Simulation summary

NaAgCl2 [P3m1] by r²SCAN → CBM effective mass 0.43 m0
MgHg2Se3 [#71], fixed MgCd2Se3 cell by PBEsol → average nearest-neighbor distance 2.755 Å, mean bond length between the Hg site and its 6 nearest neighbours 2.818 Å
Ni5AuSn2 [#38] by r²SCAN → density of states within about 0.2 eV of the Fermi energy 0.576 states/eV per atom
TaVN2 [P3m1], at 4.5 GPa by PBE → volume 12 Å³ per atom
WMoSe4, sheet, +1% biaxial strain in its plane by PBEsol → average nearest-neighbor distance 2.524 Å, separation of the outermost nuclei along the surface normal 3.314 Å, minimum first-shell distance around W 2.523 Å, distance from tungsten to the furthest atom in its first coordination sphere 2.528 Å
TaTiRu2 [#123], +3% biaxial (100) strain at constant perpendicular cell length by LDA → density of states within about 0.2 eV of the Fermi energy 0.853 states/eV per atom, energy difference ΔE with respect to the unstrained lattice 45.79 meV/atom, mean biaxial stress (tension positive) 15.60 GPa
Sn2Pb3Si3 [Pm], -2.4% biaxial strain in the (001) plane by PBE → volume 31 Å³ per atom
Co3Ni2Si10 [#12], -1% axial strain in the [100] direction by LDA → density of states within about 0.4 eV of the Fermi energy 0.214 states/eV per atom, energy difference ΔE with respect to the unstrained lattice 0.986 meV/atom, uniaxial normal stress (compression negative) -2.653 GPa
WMoAsP [#25], +1.5% axial strain in the [010] direction by PBE → volume 16 Å³ per atom
Ga4NAs3 [#65] by PBE → volume 17 Å³ per atom
Os2CdZn4Ga [#166] by LDA → volume 14 Å³ per atom
Sr2TiSnO6 [#225] by AM05 (remark: doubtful) → CBM effective mass 0.46 m0
MgZn7S6Se2 [#156], biaxially strained by +3% in the (0001) plane by PET-OMat-S (machine-learned potential) → volume 22 Å³ per atom
SnTi2O6 [#21] by rigid-ion Morse (force field) → lowest zone-center optical phonon frequency (negative if imaginary) 19.40 1/cm
Al6P2As3Sb [#8] by GFN1-xTB (tight binding) (remark: without LO-TO splitting) → maximum zone-center phonon frequency (no LO-TO splitting) 413 1/cm
InSb-I by LDA (remark: doubtful) → estimated Vickers hardness (empirical correlation) 3.200 GPa, longitudinal wave velocity of the polycrystalline aggregate 3.588 km s⁻¹, vt (polycrystal) 1.915 km s⁻¹, Debye characteristic temperature from elastic data 196.6 K [expt.: Knoop hardness 223 kgf/mm² (zincblende, 300 K), longitudinal speed of sound 3.59 km/s (293 K), transverse speed of sound 1.91 km/s (293 K), Debye temperature 202 K]
α-LiAlO2 [#166], +1% biaxial (0001) strain at constant perpendicular cell length by PBEsol (remark: without LO-TO splitting) → maximum zone-center phonon frequency (no LO-TO splitting) 701 1/cm
ZrTiO2 [#174] by SevenNet-l3i5 (machine-learned potential) → bulk modulus 200 GPa
Ga3Al5N3As5 [Cm] by PET-OMat-S (machine-learned potential) → enthalpy of formation -0.4 eV per atom
Si2GeSn [#115], -0.8% axial strain in the [110] direction by GFN1-xTB (tight binding) → energy difference ΔE with respect to the unstrained lattice 0.318 meV/atom, uniaxial normal stress (compression negative) -0.478 GPa
Mo4S5Se3 [#156], biaxially strained by -2.4% in the (0001) plane by PBE+D3(BJ) → unit cell dimension a 3.119 Å, c-axis lattice parameter 24.86 Å, theoretical density 6.192 g cm⁻³, average nearest-neighbor distance 2.418 Å, minimum first-shell distance around Se 2.508 Å, distance from selenium to the furthest atom in its first coordination sphere 2.509 Å
B1 TiC by MEAM (force field) (remark: without LO-TO splitting) → maximum zone-center phonon frequency (no LO-TO splitting) 695 1/cm
Al2PSb [#156] by PBEsol → unit cell dimension a 4.095 Å, c-axis lattice parameter 6.772 Å, theoretical density 3.490 g cm⁻³, average nearest-neighbor distance 2.452 Å, minimum first-shell distance around Sb 2.591 Å, distance from antimony to the furthest atom in its first coordination sphere 2.663 Å
VTaO4 [#115] by AM05 (remark: doubtful: it includes the strain energy of another functional's geometry) → enthalpy of formation -2.5 eV per atom
rock-salt InN [Fm-3m], +0.75% biaxial strain in the (001) plane by PBE (remark: doubtful) → density of states within about 0.2 eV of the Fermi energy 0.019 states/eV per atom
MoSeTe, atomically thin sheet, -1.2% in-plane uniaxial strain perpendicular to the shortest lattice vector by PBE → in-plane transverse strain 0.277 %
Bi2GaAlO6 [#187] by SevenNet-0+D3(BJ) (machine-learned potential) → lowest zone-center optical phonon frequency (negative if imaginary) 57.59 1/cm
GaInAsSb [#160] by SevenNet-0 (machine-learned potential) → lowest zone-center optical phonon frequency (negative if imaginary) 50.76 1/cm
PtNiSi2 [#31], -3% axial strain in the [010] direction by PBE → distance from nickel to the furthest atom in its first coordination sphere 2.868 Å, average transverse strain 1.060 %
MgSiO3 [#12], biaxially strained by -3% in the (100) plane by LDA (remark: doubtful) → energy difference ΔE with respect to the unstrained lattice 21.73 meV/atom
In3AlO6 [#146], biaxially strained by -1.6% in the (0001) plane by PBEsol → CBM effective mass 0.21 m0
Al2NP [#156], at 3 GPa by HSEsol → calculated bandgap 0.2 eV